Ti2LaKO6 (P4/mmm); DFT-HSE06 (remark: doubtful: it includes the strain energy of another functional's geometry); energy relative to the Amm2 order: 21.71 meV/atom